Relaxed structures from a DFT study of RuCp2 adsorbed on α-quartz SiO2(0001) with 9.7 F per nm²

They can include metastable forms and reference structures, such as a clean host or a free molecule. Learned potentials proposed many of the starting structures, and made any amorphous part.

A slab (C10F14H24O70RuSi35), relaxed in r2SCAN+rVV10 with the first 56 atoms held:
154
Lattice="12.8783 0 0 -6.4392 11.153 0 0 0 31" pbc="T T F"
O 4.898 0.035 5
H 0.004 0.703 5.009
O 0.299 1.628 5
H 8.283 2.296 5.009
O 8.578 3.221 5
H 3.683 3.89 5.009
O 3.978 4.815 5
H -0.916 5.483 5.009
O -0.621 6.408 5
H 7.363 7.076 5.009
O 7.658 8.001 5
H 2.764 8.669 5.009
O 3.058 9.595 5
H -1.836 10.263 5.009
H 6.634 0.006 5.192
H 2.035 1.599 5.192
H 10.314 3.192 5.192
H 5.714 4.786 5.192
H 1.115 6.379 5.192
H -3.485 7.972 5.192
H 4.794 9.565 5.192
O 7.541 0.274 5.441
O 2.942 1.867 5.441
O -1.658 3.46 5.441
O 6.621 5.053 5.441
O 2.022 6.647 5.441
O -2.578 8.24 5.441
O 5.701 9.833 5.441
Si 4.106 0.968 6.098
Si -0.493 2.562 6.098
Si 7.786 4.155 6.098
Si 3.187 5.748 6.098
Si -1.413 7.341 6.098
Si 6.866 8.935 6.098
Si 2.267 10.528 6.098
O 9.677 0.513 6.697
O 5.077 2.107 6.697
O 0.478 3.7 6.697
O 8.757 5.293 6.697
O 4.157 6.887 6.697
O -0.442 8.48 6.697
O -5.042 10.073 6.697
O -0.869 1.538 7.291
O 7.41 3.131 7.291
O 2.81 4.724 7.291
O -1.789 6.317 7.291
O 6.49 7.911 7.291
O 1.891 9.504 7.291
O -2.709 11.097 7.291
Si 10.744 0.739 7.89
Si 6.144 2.333 7.89
Si 1.545 3.926 7.89
Si -3.054 5.519 7.89
Si 5.224 7.113 7.89
Si 0.625 8.706 7.89
Si -3.974 10.299 7.89
O 6.64 0.923 8.495
O 2.044 2.514 8.488
O 10.319 4.107 8.488
O 5.714 5.702 8.496
O 1.121 7.295 8.492
O -3.474 8.886 8.482
O 4.798 10.482 8.494
O 10.043 1.575 9.085
O 5.445 3.171 9.086
O 0.849 4.762 9.086
O 9.123 6.353 9.084
O 4.525 7.951 9.086
O -0.072 9.544 9.085
O -4.669 11.133 9.088
Si 1.717 1.477 9.684
Si 9.992 3.07 9.684
Si 5.392 4.663 9.693
Si 0.795 6.257 9.688
Si -3.807 7.851 9.678
Si 4.472 9.444 9.691
Si -0.123 11.038 9.691
O 4.851 0.15 10.308
O 0.247 1.74 10.289
O 8.528 3.336 10.303
O 3.93 4.924 10.321
O -0.674 6.518 10.298
O 7.604 8.124 10.283
O 3.009 9.707 10.314
O 7.405 0.075 10.871
O 2.803 1.67 10.867
O -1.796 3.264 10.861
O 6.485 4.856 10.869
O 1.884 6.451 10.867
O -2.722 8.042 10.86
O 5.561 9.637 10.87
Si 4.112 0.968 11.492
Si -0.485 2.558 11.476
Si 7.793 4.151 11.491
Si 3.189 5.749 11.5
Si -1.412 7.34 11.479
Si 6.876 8.933 11.479
Si 2.271 10.523 11.5
O 9.684 0.499 12.116
O 5.087 2.1 12.102
O 0.497 3.691 12.073
O 8.77 5.283 12.099
O 4.165 6.883 12.107
O -0.436 8.479 12.073
O -5.027 10.064 12.089
O -0.861 1.549 12.674
O 7.412 3.14 12.689
O 2.797 4.754 12.708
O -1.789 6.339 12.686
O 6.508 7.91 12.669
O 1.88 9.509 12.695
O -2.71 11.113 12.692
Si 6.21 2.245 13.249
Si 1.594 3.841 13.242
Si -2.985 5.434 13.243
Si 5.303 7.026 13.239
Si 0.666 8.619 13.24
Si -3.911 10.21 13.242
Si 10.811 0.671 13.255
F 6.775 0.832 13.647
F 2.169 2.433 13.643
F 10.472 4.025 13.636
F 5.857 5.61 13.641
F 1.218 7.202 13.641
F -3.341 8.798 13.637
F 4.942 10.417 13.67
F 10.194 1.34 14.522
F 5.585 2.875 14.534
F 0.929 4.458 14.513
F 9.266 6.057 14.531
F 4.703 7.674 14.527
F 0.007 9.25 14.507
F -4.546 10.83 14.528
H 2.763 9.784 15.092
H 2.663 6.194 15.521
C 2.827 9.906 16.161
H 5.022 9.68 16.541
C 2.586 6.327 16.588
H 0.702 10.253 16.775
H 0.384 6.595 16.895
C 4.031 9.853 16.93
C 1.739 10.154 17.053
H 4.711 6.174 17.276
C 1.377 6.545 17.316
C 3.669 6.319 17.517
Ru 2.693 8.264 17.576
C 3.684 10.065 18.299
C 2.27 10.25 18.375
C 1.713 6.673 18.698
C 3.129 6.533 18.823
H 4.372 10.085 19.13
H 1.702 10.435 19.273
H 1.019 6.84 19.507
H 3.693 6.576 19.742

A slab (C10F14H24O70RuSi35), relaxed in r2SCAN+rVV10 with the first 56 atoms held:
154
Lattice="12.8783 0 0 -6.4392 11.153 0 0 0 31" pbc="T T F"
O 4.898 0.035 5
H 0.004 0.703 5.009
O 0.299 1.628 5
H 8.283 2.296 5.009
O 8.578 3.221 5
H 3.683 3.89 5.009
O 3.978 4.815 5
H -0.916 5.483 5.009
O -0.621 6.408 5
H 7.363 7.076 5.009
O 7.658 8.001 5
H 2.764 8.669 5.009
O 3.058 9.595 5
H -1.836 10.263 5.009
H 6.634 0.006 5.192
H 2.035 1.599 5.192
H 10.314 3.192 5.192
H 5.714 4.786 5.192
H 1.115 6.379 5.192
H -3.485 7.972 5.192
H 4.794 9.565 5.192
O 7.541 0.274 5.441
O 2.942 1.867 5.441
O -1.658 3.46 5.441
O 6.621 5.053 5.441
O 2.022 6.647 5.441
O -2.578 8.24 5.441
O 5.701 9.833 5.441
Si 4.106 0.968 6.098
Si -0.493 2.562 6.098
Si 7.786 4.155 6.098
Si 3.187 5.748 6.098
Si -1.413 7.341 6.098
Si 6.866 8.935 6.098
Si 2.267 10.528 6.098
O 9.677 0.513 6.697
O 5.077 2.107 6.697
O 0.478 3.7 6.697
O 8.757 5.293 6.697
O 4.157 6.887 6.697
O -0.442 8.48 6.697
O -5.042 10.073 6.697
O -0.869 1.538 7.291
O 7.41 3.131 7.291
O 2.81 4.724 7.291
O -1.789 6.317 7.291
O 6.49 7.911 7.291
O 1.891 9.504 7.291
O -2.709 11.097 7.291
Si 10.744 0.739 7.89
Si 6.144 2.333 7.89
Si 1.545 3.926 7.89
Si -3.054 5.519 7.89
Si 5.224 7.113 7.89
Si 0.625 8.706 7.89
Si -3.974 10.299 7.89
O 6.644 0.921 8.488
O 2.038 2.514 8.488
O 10.314 4.108 8.497
O 5.72 5.702 8.493
O 1.121 7.292 8.484
O -3.483 8.888 8.496
O 4.801 10.483 8.495
O 10.045 1.577 9.086
O 5.448 3.169 9.086
O 0.843 4.76 9.084
O 9.126 6.357 9.086
O 4.527 7.951 9.085
O -0.069 9.54 9.088
O -4.675 11.136 9.084
Si 1.713 1.478 9.685
Si 9.993 3.07 9.694
Si 5.394 4.663 9.688
Si 0.791 6.257 9.68
Si -3.806 7.85 9.693
Si 4.478 9.445 9.691
Si -0.121 11.037 9.684
O 4.848 0.147 10.289
O 0.25 1.741 10.308
O 8.531 3.332 10.323
O 3.925 4.922 10.297
O -0.674 6.528 10.293
O 7.61 8.11 10.319
O 3.013 9.71 10.31
O 7.405 0.077 10.865
O 2.806 1.672 10.859
O -1.791 3.264 10.869
O 6.482 4.856 10.869
O 1.879 6.449 10.859
O -2.716 8.044 10.871
O 5.568 9.636 10.87
Si 4.116 0.967 11.475
Si -0.485 2.559 11.495
Si 7.788 4.156 11.502
Si 3.189 5.747 11.478
Si -1.404 7.339 11.486
Si 6.871 8.931 11.503
Si 2.274 10.528 11.493
O 9.688 0.506 12.105
O 5.099 2.098 12.072
O 0.493 3.69 12.102
O 8.761 5.291 12.111
O 4.166 6.886 12.067
O -0.428 8.469 12.098
O -5.032 10.06 12.115
O -0.868 1.55 12.693
O 7.398 3.159 12.71
O 2.813 4.747 12.686
O -1.778 6.32 12.678
O 6.476 7.923 12.701
O 1.89 9.52 12.692
O -2.699 11.11 12.673
Si 6.195 2.246 13.242
Si 1.619 3.84 13.245
Si -2.982 5.432 13.245
Si 5.258 7.036 13.242
Si 0.692 8.615 13.246
Si 10.809 0.652 13.252
Si -3.904 10.232 13.254
F 6.771 0.838 13.641
F 2.198 2.431 13.634
F 10.455 4.016 13.642
F 1.266 7.203 13.636
F 4.939 10.393 13.649
F 5.805 5.621 13.656
F -3.332 8.825 13.667
F 10.181 1.279 14.538
F 5.528 2.861 14.514
F 0.995 4.462 14.535
F 9.295 6.073 14.536
F 4.582 7.674 14.497
F 0.063 9.233 14.536
F -4.52 10.902 14.521
H 7.413 8.239 15.063
H 7.25 4.652 15.533
C 7.422 8.373 16.133
C 7.025 4.81 16.575
H 4.82 5.205 16.558
H -3.308 8.005 16.646
H 5.291 8.868 16.617
C -4.307 8.248 16.973
C 6.301 8.703 16.956
C 5.738 5.108 17.118
Ru 7.096 6.757 17.544
H 9.017 4.557 17.567
C 7.961 4.762 17.652
C -4.719 8.497 18.318
C 6.758 8.776 18.307
C 5.878 5.244 18.533
C 7.251 5.03 18.863
H 5.085 5.463 19.231
H -4.083 8.479 19.189
H 6.151 9.006 19.168
H 7.678 5.062 19.854

A slab (C10F14H24O70RuSi35), relaxed in r2SCAN+rVV10 with the first 56 atoms held:
154
Lattice="12.8783 0 0 -6.4392 11.153 0 0 0 31" pbc="T T F"
O 4.898 0.035 5
H 0.004 0.703 5.009
O 0.299 1.628 5
H 8.283 2.296 5.009
O 8.578 3.221 5
H 3.683 3.89 5.009
O 3.978 4.815 5
H -0.916 5.483 5.009
O -0.621 6.408 5
H 7.363 7.076 5.009
O 7.658 8.001 5
H 2.764 8.669 5.009
O 3.058 9.595 5
H -1.836 10.263 5.009
H 6.634 0.006 5.192
H 2.035 1.599 5.192
H 10.314 3.192 5.192
H 5.714 4.786 5.192
H 1.115 6.379 5.192
H -3.485 7.972 5.192
H 4.794 9.565 5.192
O 7.541 0.274 5.441
O 2.942 1.867 5.441
O -1.658 3.46 5.441
O 6.621 5.053 5.441
O 2.022 6.647 5.441
O -2.578 8.24 5.441
O 5.701 9.833 5.441
Si 4.106 0.968 6.098
Si -0.493 2.562 6.098
Si 7.786 4.155 6.098
Si 3.187 5.748 6.098
Si -1.413 7.341 6.098
Si 6.866 8.935 6.098
Si 2.267 10.528 6.098
O 9.677 0.513 6.697
O 5.077 2.107 6.697
O 0.478 3.7 6.697
O 8.757 5.293 6.697
O 4.157 6.887 6.697
O -0.442 8.48 6.697
O -5.042 10.073 6.697
O -0.869 1.538 7.291
O 7.41 3.131 7.291
O 2.81 4.724 7.291
O -1.789 6.317 7.291
O 6.49 7.911 7.291
O 1.891 9.504 7.291
O -2.709 11.097 7.291
Si 10.744 0.739 7.89
Si 6.144 2.333 7.89
Si 1.545 3.926 7.89
Si -3.054 5.519 7.89
Si 5.224 7.113 7.89
Si 0.625 8.706 7.89
Si -3.974 10.299 7.89
O 6.635 0.921 8.493
O 2.042 2.515 8.49
O 10.325 4.107 8.486
O 5.721 5.702 8.489
O 1.121 7.294 8.489
O -3.479 8.887 8.491
O 4.8 10.479 8.486
O 10.048 1.575 9.087
O 5.446 3.17 9.086
O 0.847 4.763 9.086
O 9.128 6.352 9.087
O 4.519 7.946 9.083
O -0.073 9.543 9.087
O -4.67 11.137 9.086
Si 1.719 1.479 9.688
Si 9.997 3.072 9.684
Si 5.395 4.665 9.686
Si 0.796 6.258 9.687
Si -3.808 7.848 9.685
Si 4.467 9.442 9.681
Si -0.127 11.037 9.691
O 4.849 0.146 10.315
O 0.253 1.744 10.305
O 8.53 3.341 10.293
O 3.93 4.931 10.302
O -0.67 6.527 10.304
O 7.597 8.104 10.289
O 3.001 9.71 10.293
O 7.403 0.079 10.868
O 2.809 1.675 10.866
O -1.794 3.265 10.865
O 6.485 4.858 10.865
O 1.887 6.452 10.864
O -2.722 8.042 10.868
O 5.553 9.632 10.861
Si 4.112 0.969 11.498
Si -0.486 2.561 11.489
Si 7.794 4.153 11.483
Si 3.195 5.749 11.488
Si -1.41 7.342 11.488
Si 6.867 8.93 11.473
Si 2.272 10.525 11.486
O 9.692 0.499 12.093
O 5.088 2.095 12.113
O 0.489 3.695 12.098
O 8.769 5.287 12.092
O 4.173 6.881 12.095
O -0.437 8.477 12.099
O -5.028 10.068 12.052
O -0.867 1.552 12.687
O 7.42 3.138 12.676
O 2.813 4.74 12.687
O -1.789 6.333 12.689
O 6.494 7.933 12.685
O 1.895 9.509 12.681
O -2.726 11.115 12.696
Si 10.811 0.65 13.242
Si 1.612 3.842 13.243
Si -2.991 5.432 13.241
Si 5.295 7.03 13.242
Si 0.697 8.607 13.235
Si -3.943 10.225 13.232
Si 6.218 2.251 13.253
F 6.793 0.839 13.645
F 2.18 2.429 13.64
F 10.457 4.022 13.64
F 5.868 5.62 13.636
F 1.263 7.189 13.615
F -3.382 8.815 13.647
F 4.945 10.393 13.64
F 10.181 1.275 14.527
F 5.606 2.906 14.529
F 0.986 4.464 14.533
F 9.259 6.062 14.526
F 4.667 7.657 14.527
F 0.086 9.22 14.536
F -4.632 10.863 14.48
H -1.673 11.006 15.071
H -3.746 8.153 16.04
C 4.715 0.215 16.085
H 2.907 1.539 16.093
C 3.741 1.11 16.626
C -3.779 8.544 17.045
H -5.582 9.873 17.022
H 0.06 10.392 17.02
C -0.794 11.043 17.12
C -4.754 9.449 17.568
Ru -2.785 10.371 17.698
C 4.07 1.337 17.997
H -2.013 7.567 18.014
C -2.861 8.229 18.093
C 5.244 0.582 18.303
H 3.527 1.969 18.682
C -4.438 9.692 18.94
H 5.743 0.545 19.259
C -3.269 8.938 19.264
H -4.989 10.329 19.614
H -2.782 8.906 20.226

A slab (C10F14H24O70RuSi35), relaxed in r2SCAN+rVV10 with the first 56 atoms held:
154
Lattice="12.8783 0 0 -6.4392 11.153 0 0 0 31" pbc="T T F"
O 4.898 0.035 5
H 0.004 0.703 5.009
O 0.299 1.628 5
H 8.283 2.296 5.009
O 8.578 3.221 5
H 3.683 3.89 5.009
O 3.978 4.815 5
H -0.916 5.483 5.009
O -0.621 6.408 5
H 7.363 7.076 5.009
O 7.658 8.001 5
H 2.764 8.669 5.009
O 3.058 9.595 5
H -1.836 10.263 5.009
H 6.634 0.006 5.192
H 2.035 1.599 5.192
H 10.314 3.192 5.192
H 5.714 4.786 5.192
H 1.115 6.379 5.192
H -3.485 7.972 5.192
H 4.794 9.565 5.192
O 7.541 0.274 5.441
O 2.942 1.867 5.441
O -1.658 3.46 5.441
O 6.621 5.053 5.441
O 2.022 6.647 5.441
O -2.578 8.24 5.441
O 5.701 9.833 5.441
Si 4.106 0.968 6.098
Si -0.493 2.562 6.098
Si 7.786 4.155 6.098
Si 3.187 5.748 6.098
Si -1.413 7.341 6.098
Si 6.866 8.935 6.098
Si 2.267 10.528 6.098
O 9.677 0.513 6.697
O 5.077 2.107 6.697
O 0.478 3.7 6.697
O 8.757 5.293 6.697
O 4.157 6.887 6.697
O -0.442 8.48 6.697
O -5.042 10.073 6.697
O -0.869 1.538 7.291
O 7.41 3.131 7.291
O 2.81 4.724 7.291
O -1.789 6.317 7.291
O 6.49 7.911 7.291
O 1.891 9.504 7.291
O -2.709 11.097 7.291
Si 10.744 0.739 7.89
Si 6.144 2.333 7.89
Si 1.545 3.926 7.89
Si -3.054 5.519 7.89
Si 5.224 7.113 7.89
Si 0.625 8.706 7.89
Si -3.974 10.299 7.89
O 6.642 0.921 8.486
O 2.034 2.514 8.495
O 10.32 4.107 8.489
O 5.722 5.701 8.488
O 1.123 7.295 8.49
O -3.481 8.886 8.489
O 4.802 10.482 8.493
O 10.045 1.576 9.084
O 5.448 3.169 9.087
O 0.847 4.763 9.085
O 9.125 6.355 9.086
O 4.53 7.948 9.088
O -0.077 9.541 9.083
O -4.673 11.134 9.086
Si 1.709 1.475 9.691
Si 9.994 3.071 9.686
Si 5.397 4.665 9.686
Si 0.796 6.258 9.686
Si -3.806 7.851 9.687
Si 4.474 9.443 9.688
Si -0.127 11.037 9.681
O 4.845 0.153 10.291
O 0.246 1.733 10.316
O 8.529 3.337 10.303
O 3.931 4.933 10.299
O -0.67 6.524 10.3
O 7.609 8.117 10.309
O 3.002 9.698 10.292
O 7.399 0.073 10.862
O 2.802 1.669 10.868
O -1.794 3.269 10.862
O 6.486 4.859 10.866
O 1.884 6.45 10.865
O -2.712 8.047 10.861
O 5.559 9.636 10.872
Si 4.113 0.965 11.482
Si -0.494 2.559 11.495
Si 7.793 4.153 11.489
Si 3.194 5.748 11.485
Si -1.405 7.343 11.485
Si 6.869 8.934 11.494
Si 2.272 10.523 11.478
O 9.696 0.503 12.063
O 5.089 2.097 12.092
O 0.488 3.689 12.099
O 8.769 5.284 12.1
O 4.168 6.882 12.094
O -0.427 8.475 12.091
O -5.032 10.065 12.106
O -0.892 1.565 12.7
O 7.41 3.143 12.687
O 2.816 4.735 12.682
O -1.786 6.334 12.684
O 6.487 7.926 12.694
O 1.895 9.52 12.684
O -2.698 11.1 12.677
Si 6.21 2.241 13.24
Si 1.613 3.84 13.241
Si -2.985 5.436 13.244
Si 5.284 7.027 13.246
Si 0.692 8.623 13.24
Si -3.89 10.191 13.235
Si 10.769 0.681 13.254
F 6.777 0.828 13.634
F 2.187 2.426 13.629
F 10.471 4.029 13.644
F 5.851 5.614 13.642
F 1.26 7.211 13.64
F -3.318 8.773 13.604
F 4.894 10.434 13.696
F 10.057 1.335 14.478
F 5.577 2.864 14.525
F 0.99 4.478 14.523
F 9.268 6.062 14.531
F 4.653 7.652 14.53
F 0.061 9.249 14.524
F -4.488 10.796 14.545
H 0.299 1.463 15.031
C -0.081 1.52 16.039
H 3.422 2.93 16.03
H -1.045 3.54 16.128
C -0.78 2.62 16.625
H -5.901 10.698 16.894
C 0.057 0.501 17.032
C 3.059 2.977 17.045
H 2.09 4.993 17.155
C 2.361 4.07 17.643
Ru 1.091 2.302 17.688
H 3.704 1.006 17.889
C 3.214 1.956 18.032
C -1.071 2.282 17.981
C -0.553 0.974 18.233
H -1.593 2.904 18.691
C 2.085 3.725 19.002
H 12.262 0.437 19.166
C 2.612 2.419 19.242
H 1.573 4.344 19.722
H 2.568 1.879 20.175

A slab (C10F14H24O70RuSi35), relaxed in r2SCAN+rVV10 with the first 56 atoms held:
154
Lattice="12.8783 0 0 -6.4392 11.153 0 0 0 31" pbc="T T F"
O 4.898 0.035 5
H 0.004 0.703 5.009
O 0.299 1.628 5
H 8.283 2.296 5.009
O 8.578 3.221 5
H 3.683 3.89 5.009
O 3.978 4.815 5
H -0.916 5.483 5.009
O -0.621 6.408 5
H 7.363 7.076 5.009
O 7.658 8.001 5
H 2.764 8.669 5.009
O 3.058 9.595 5
H -1.836 10.263 5.009
H 6.634 0.006 5.192
H 2.035 1.599 5.192
H 10.314 3.192 5.192
H 5.714 4.786 5.192
H 1.115 6.379 5.192
H -3.485 7.972 5.192
H 4.794 9.565 5.192
O 7.541 0.274 5.441
O 2.942 1.867 5.441
O -1.658 3.46 5.441
O 6.621 5.053 5.441
O 2.022 6.647 5.441
O -2.578 8.24 5.441
O 5.701 9.833 5.441
Si 4.106 0.968 6.098
Si -0.493 2.562 6.098
Si 7.786 4.155 6.098
Si 3.187 5.748 6.098
Si -1.413 7.341 6.098
Si 6.866 8.935 6.098
Si 2.267 10.528 6.098
O 9.677 0.513 6.697
O 5.077 2.107 6.697
O 0.478 3.7 6.697
O 8.757 5.293 6.697
O 4.157 6.887 6.697
O -0.442 8.48 6.697
O -5.042 10.073 6.697
O -0.869 1.538 7.291
O 7.41 3.131 7.291
O 2.81 4.724 7.291
O -1.789 6.317 7.291
O 6.49 7.911 7.291
O 1.891 9.504 7.291
O -2.709 11.097 7.291
Si 10.744 0.739 7.89
Si 6.144 2.333 7.89
Si 1.545 3.926 7.89
Si -3.054 5.519 7.89
Si 5.224 7.113 7.89
Si 0.625 8.706 7.89
Si -3.974 10.299 7.89
O 6.633 0.921 8.495
O 2.041 2.515 8.489
O 10.322 4.107 8.489
O 5.722 5.702 8.49
O 1.118 7.294 8.49
O -3.478 8.888 8.493
O 4.803 10.48 8.486
O 10.048 1.575 9.087
O 5.446 3.17 9.085
O 0.846 4.762 9.086
O 9.13 6.354 9.088
O 4.521 7.947 9.083
O -0.074 9.542 9.087
O -4.671 11.137 9.085
Si 1.718 1.479 9.687
Si 9.998 3.071 9.687
Si 5.396 4.665 9.687
Si 0.794 6.258 9.688
Si -3.805 7.849 9.689
Si 4.472 9.443 9.681
Si -0.129 11.036 9.692
O 4.847 0.141 10.318
O 0.253 1.744 10.305
O 8.533 3.339 10.302
O 3.931 4.93 10.302
O -0.669 6.524 10.311
O 7.601 8.102 10.294
O 3.005 9.713 10.29
O 7.402 0.077 10.868
O 2.809 1.679 10.862
O -1.791 3.265 10.866
O 6.485 4.856 10.866
O 1.888 6.452 10.861
O -2.719 8.043 10.872
O 5.558 9.63 10.862
Si 4.106 0.966 11.498
Si -0.484 2.56 11.491
Si 7.795 4.154 11.488
Si 3.195 5.749 11.487
Si -1.409 7.342 11.495
Si 6.87 8.928 11.478
Si 2.274 10.525 11.482
O 9.69 0.503 12.091
O 5.089 2.093 12.108
O 0.491 3.691 12.103
O 8.767 5.288 12.098
O 4.172 6.882 12.093
O -0.432 8.473 12.107
O -5.025 10.062 12.062
O -0.867 1.548 12.687
O 7.417 3.141 12.684
O 2.814 4.741 12.686
O -1.792 6.335 12.696
O 6.494 7.926 12.686
O 1.903 9.507 12.678
O -2.736 11.122 12.699
Si 10.81 0.648 13.24
Si 6.22 2.24 13.245
Si 1.615 3.843 13.247
Si -2.994 5.434 13.248
Si 5.292 7.028 13.242
Si 0.711 8.598 13.235
Si -3.955 10.241 13.255
F 6.797 0.826 13.627
F 2.193 2.436 13.648
F 10.454 4.021 13.642
F 5.859 5.615 13.639
F 1.282 7.179 13.603
F 4.936 10.388 13.637
F -3.392 8.841 13.698
F 10.176 1.274 14.524
F 5.605 2.869 14.536
F 0.989 4.47 14.533
F 9.255 6.057 14.534
F 4.661 7.653 14.527
F 0.115 9.202 14.547
F -4.67 10.898 14.475
H -1.584 11.021 14.994
C -1.964 11.043 16.003
H 8.099 0.859 16.052
H 3.711 1.985 16.229
C 3.883 1.012 16.662
H -1.542 8.965 16.723
C -1.928 9.952 16.925
C 7.746 0.914 17.07
H 7.006 3.022 17.242
Ru 5.713 0.443 17.69
C 7.171 2.06 17.701
H 1.725 10.013 17.855
C 3.559 0.614 17.995
C 1.343 11.007 18.026
C -2.492 10.402 18.157
H 3.098 1.236 18.746
C 6.853 1.707 19.049
H -2.609 9.812 19.053
C 7.231 0.344 19.25
H 6.41 2.358 19.787
H 0.685 10.938 20.166

A slab (C10F14H24O70RuSi35), relaxed in r2SCAN+rVV10 with the first 56 atoms held:
154
Lattice="12.8783 0 0 -6.4392 11.153 0 0 0 31" pbc="T T F"
O 4.898 0.035 5
H 0.004 0.703 5.009
O 0.299 1.628 5
H 8.283 2.296 5.009
O 8.578 3.221 5
H 3.683 3.89 5.009
O 3.978 4.815 5
H -0.916 5.483 5.009
O -0.621 6.408 5
H 7.363 7.076 5.009
O 7.658 8.001 5
H 2.764 8.669 5.009
O 3.058 9.595 5
H -1.836 10.263 5.009
H 6.634 0.006 5.192
H 2.035 1.599 5.192
H 10.314 3.192 5.192
H 5.714 4.786 5.192
H 1.115 6.379 5.192
H -3.485 7.972 5.192
H 4.794 9.565 5.192
O 7.541 0.274 5.441
O 2.942 1.867 5.441
O -1.658 3.46 5.441
O 6.621 5.053 5.441
O 2.022 6.647 5.441
O -2.578 8.24 5.441
O 5.701 9.833 5.441
Si 4.106 0.968 6.098
Si -0.493 2.562 6.098
Si 7.786 4.155 6.098
Si 3.187 5.748 6.098
Si -1.413 7.341 6.098
Si 6.866 8.935 6.098
Si 2.267 10.528 6.098
O 9.677 0.513 6.697
O 5.077 2.107 6.697
O 0.478 3.7 6.697
O 8.757 5.293 6.697
O 4.157 6.887 6.697
O -0.442 8.48 6.697
O -5.042 10.073 6.697
O -0.869 1.538 7.291
O 7.41 3.131 7.291
O 2.81 4.724 7.291
O -1.789 6.317 7.291
O 6.49 7.911 7.291
O 1.891 9.504 7.291
O -2.709 11.097 7.291
Si 10.744 0.739 7.89
Si 6.144 2.333 7.89
Si 1.545 3.926 7.89
Si -3.054 5.519 7.89
Si 5.224 7.113 7.89
Si 0.625 8.706 7.89
Si -3.974 10.299 7.89
O 6.64 0.921 8.488
O 2.035 2.514 8.494
O 10.321 4.107 8.488
O 5.723 5.701 8.488
O 1.123 7.295 8.491
O -3.481 8.886 8.489
O 4.8 10.481 8.492
O 10.047 1.577 9.085
O 5.448 3.17 9.087
O 0.848 4.763 9.086
O 9.124 6.354 9.086
O 4.529 7.947 9.088
O -0.078 9.541 9.083
O -4.673 11.135 9.086
Si 1.711 1.476 9.691
Si 9.997 3.072 9.686
Si 5.399 4.666 9.687
Si 0.796 6.258 9.687
Si -3.807 7.849 9.686
Si 4.472 9.443 9.688
Si -0.129 11.036 9.683
O 4.844 0.151 10.294
O 0.248 1.737 10.315
O 8.531 3.337 10.302
O 3.934 4.934 10.302
O -0.67 6.523 10.3
O 7.606 8.113 10.304
O 3.001 9.698 10.296
O 7.397 0.071 10.864
O 2.803 1.67 10.867
O -1.791 3.271 10.862
O 6.489 4.859 10.865
O 1.885 6.449 10.867
O -2.715 8.044 10.861
O 5.559 9.637 10.87
Si 4.113 0.967 11.485
Si -0.493 2.559 11.496
Si 7.796 4.153 11.489
Si 3.195 5.748 11.488
Si -1.406 7.342 11.486
Si 6.87 8.934 11.488
Si 2.269 10.521 11.481
O 9.689 0.503 12.069
O 5.09 2.098 12.091
O 0.488 3.686 12.108
O 8.772 5.284 12.101
O 4.166 6.882 12.101
O -0.43 8.476 12.09
O -5.026 10.064 12.092
O -0.893 1.558 12.694
O 7.413 3.141 12.685
O 2.817 4.733 12.683
O -1.784 6.333 12.685
O 6.488 7.931 12.692
O 1.891 9.518 12.687
O -2.7 11.106 12.683
Si 6.21 2.247 13.241
Si 1.621 3.831 13.243
Si -2.983 5.434 13.246
Si 5.288 7.03 13.247
Si 0.688 8.621 13.241
Si -3.893 10.19 13.23
Si 10.766 0.681 13.255
F 6.77 0.835 13.645
F 2.195 2.415 13.623
F 10.472 4.027 13.645
F 5.858 5.618 13.641
F 1.253 7.208 13.639
F -3.318 8.773 13.599
F 4.89 10.434 13.698
F 10.064 1.342 14.482
F 5.575 2.884 14.519
F 1.007 4.454 14.538
F 9.268 6.062 14.531
F 4.663 7.656 14.535
F 0.055 9.246 14.525
F -4.507 10.786 14.535
H 0.171 1.546 15.004
H 3.595 1.641 15.802
C -0.121 1.5 16.041
H 6.363 10.453 16.466
H -0.419 3.651 16.589
C 12.642 0.306 16.82
C 3.36 1.658 16.854
C -0.419 2.614 16.885
H 3.13 3.845 17.282
H -3.065 10.643 17.413
Ru 1.335 1.565 17.64
C 3.11 2.827 17.637
C 3.241 0.52 17.708
C 12.281 0.686 18.149
C -0.709 2.11 18.189
H 12.117 0.014 18.977
C 2.917 0.984 19.02
C 2.835 2.41 18.976
H -0.972 2.701 19.052
H 2.613 3.058 19.809
H 2.767 0.366 19.892
